We ran r²SCAN on Au2InSi3 (space group P-4m2) and found that its ΔHf is 0.22 eV per atom.